{"compound": "K2HfH6", "space_group": "P-62m, #189", "method": "r2SCAN", "bulk modulus [GPa]": 41}
{"compound": "Sc5PS4", "space_group": "Immm, #71", "method": "MACE-MPA-0 (machine-learned potential)", "bulk modulus [GPa]": 100}
{"compound": "IrIn2", "space_group": "Fm-3m", "method": "PBEsol", "bulk modulus [GPa]": 121}
{"compound": "Sc3CuZn2CdSi2", "space_group": "Amm2, #38", "method": "SevenNet-l3i5 (machine-learned potential)", "bulk modulus [GPa]": 95}
{"compound": "La2HFCl4", "space_group": "C2/m, #12", "method": "SevenNet-0+D3(BJ) (machine-learned potential)", "remark": "doubtful: it relaxed to a cell whose proportions differ from the given one's by over 8%", "bulk modulus [GPa]": 35}
{"compound": "Zr4Mo4SiGe3", "space_group": "Pm, #6", "method": "PBEsol", "bulk modulus [GPa]": 185}
{"compound": "SrRh2Sn2", "space_group": "I4/mmm, #139", "method": "PET-OMat-S (machine-learned potential)", "bulk modulus [GPa]": 71}
{"compound": "Sc4Ru3Si", "space_group": "P4/mmm, #123", "method": "PBEsol", "bulk modulus [GPa]": 141}
{"compound": "Cr3Co5", "space_group": "Cmmm, #65", "method": "r2SCAN", "remark": "doubtful", "bulk modulus [GPa]": 148}
{"compound": "CoCu", "space_group": "R3m", "method": "EAM (force field)", "bulk modulus [GPa]": 140}
{"compound": "Li3Hg2In3S8", "space_group": "P-4, #81", "method": "SevenNet-0 (machine-learned potential)", "bulk modulus [GPa]": 36}
{"compound": "InSn3Se4", "space_group": "P4/mmm, #123", "method": "PBEsol", "bulk modulus [GPa]": 56}
{"compound": "MgZrSb", "space_group": "I4/mmm, #139", "method": "PBEsol", "bulk modulus [GPa]": 73}
{"compound": "NbCrP", "space_group": "P-62m, #189", "method": "PBEsol", "bulk modulus [GPa]": 251}
{"compound": "Zr2SeS", "space_group": "Pc, #7", "method": "PBEsol", "bulk modulus [GPa]": 143}
{"compound": "Mg4Pt4Zn3In", "space_group": "P-43m, #215", "method": "SevenNet-l3i5 (machine-learned potential)", "bulk modulus [GPa]": 86}